Calculated properties

With OFR2, we obtain for NpNi2Si2 [I4/mmm] (remark: not the ground state) a volume of 15 Å³/atom.